First-principles data

## nitrided SiO2 on Si(110), model's 5 Si atoms bonded to three Si and one N in the Si in a stack
PBEsol on HSE06 geometries results
remark: atoms' shifts narrowly missed their lab check; one small model of the interface; the frozen core made Si's shifts 12% too large in test molecules
mean Si 2p chemical shift (initial state) from the average binding energy in the bulk-like Si region: 0.28 eV
min. initial-state Si 2p CLS (vs. Si interior average): -0.11 eV
highest Si 2p binding energy shift in the initial-state approximation, referenced to the average inside the silicon: 0.75 eV

## SiO₂/Si₀.₇₅Ge₀.₂₅(001) stack (unstrained substrate), model's 62 Si atoms bonded to three Si and one Ge in the Si0.75Ge0.25 in a stack
PBEsol on HSE06 geometries results
remark: atoms' shifts narrowly missed their lab check; one small model of the interface; the alloy is an ordered stand-in; the frozen core made Si's shifts 12% too large in test molecules
mean initial-state ΔBE(Si 2p) relative to the Si₀.₇₅Ge₀.₂₅ interior average: -0.01 eV
initial-state Si 2p XPS shift (minimum, referenced to the average peak position inside the Si₀.₇₅Ge₀.₂₅): -0.26 eV
top of the range of initial-state Si 2p core-level shifts referenced to the average line inside the Si₀.₇₅Ge₀.₂₅: 0.19 eV

## SiO₂/Si₃N₄ interface model 2, model's 7 Si atoms bonded to three O and one N in the amorphous SiO2 in a stack
PBEsol on HSE06 geometries results
remark: atoms' shifts narrowly missed their lab check; one small model of the interface; the frozen core made Si's shifts 12% too large in test molecules; includes this model's interface dipole
mean initial-state ΔBE(Si 2p) relative to the a-Si₃N₄ interior average: 0.61 eV
lower end of the range of initial-state Si 2p binding energy shifts from the average line inside the amorphous Si₃N₄: 0.32 eV
maximum initial-state Si 2p binding energy minus the corresponding average inside the amorphous Si₃N₄: 1.22 eV

## SiO2 on 4H-SiC(1-100), model's 2 Si atoms bonded to three C and one H in the 4H-SiC in a stack
PBEsol on HSE06 geometries results
remark: atoms' shifts narrowly missed their lab check; one small model of the interface; the frozen core made Si's shifts 12% too large in test molecules
mean initial-state Si 2p binding-energy shift (relative to the mean line inside the 4H-SiC): -0.43 eV
lowest initial-state Si 2p binding-energy shift (relative to the mean line inside the 4H-SiC): -0.54 eV
highest initial-state Si 2p binding-energy shift (relative to the mean line inside the 4H-SiC): -0.33 eV